[HSE] monoclinic InGaZnO₄ (#10), complex of the Ga vacancy and an Al-on-Ga substitution, Ga and Zn ordered in rows, charge -2, spin 1/2, about Cs symmetry, nucleus: In with 6 O at 2.16 to 2.24 Å, 3.08 Å from the atom with the most spin (remark: the isotropic part lacks core polarization): principal ¹¹⁵In hyperfine value (smallest in size) = -14.3 MHz, principal ¹¹⁵In hyperfine value (middle in size) = -14.6 MHz, principal ¹¹⁵In hyperfine value (largest in size) = -16.4 MHz
[HSE] bixbyite In₂O₃, Zn-on-In substitution, charge 0, spin 1/2, on the In site with 6 O at a mean 2.19 Å, about C2 symmetry, nucleus: In with 6 O at 2.12 to 2.42 Å, 2.42 Å from the atom with the most spin, mean of 2 alike (remark: a lower, rearranged state exists; the isotropic part lacks core polarization): principal ¹¹⁵In hyperfine value (smallest in size) = -157 MHz, principal ¹¹⁵In hyperfine value (middle in size) = -163 MHz, principal ¹¹⁵In hyperfine value (largest in size) = -164 MHz
[HSE] Si, complex of a substitutional In impurity and a substitutional Ga impurity, charge -1, spin 1/2, about C3v symmetry, nucleus: In with 3 Si at 2.52 Å and 1 Ga at 2.68 Å, part of the defect, 2.68 Å from the atom with the most spin (remark: the isotropic part lacks core polarization): principal ¹¹⁵In hyperfine value (smallest in size) = -21.9 MHz, principal ¹¹⁵In hyperfine value (middle in size) = -21.9 MHz, principal ¹¹⁵In hyperfine value (largest in size) = 374 MHz
[HSE] zinc-blende InP (F-43m), vacancy of In, charge 0, spin 1/2, about Cs symmetry, nucleus: In with 3 P at 2.59 to 2.70 Å and 1 In at 3.09 Å, 3.65 Å from the atom with the most spin, mean of 2 alike (remark: a lower, rearranged state exists; the state is in doubt; the isotropic part lacks core polarization): principal ¹¹⁵In hyperfine value (smallest in size) = 453 MHz, principal ¹¹⁵In hyperfine value (middle in size) = 467 MHz, principal ¹¹⁵In hyperfine value (largest in size) = 521 MHz